Computed values

* Pd(111) (clean surface), surface Pd atom (bonded to H and 9 Pd; level with the adsorbate-free surface's top heavy atom; one of 6 alike) beside reacted AsH3 (split into As (on Pd) and 3 × H (on Pd)), coverage 0.95 per nm²: r²SCAN ΔSCF on r²SCAN+rVV10 geometries (remark: its lab check passed, but had no case like this; other products may be lower) Pd 3d5/2 core-level binding energy relative to E_F (calibrated against one experimental peak) 335.11 eV, Pd 3d5/2 binding energy shift relative to the substrate peak 0.02 eV, initial-state component of the Pd 3d5/2 binding energy shift with respect to the substrate line -0.27 eV, relaxation contribution to the Pd 3d5/2 chemical shift with respect to the substrate peak 0.29 eV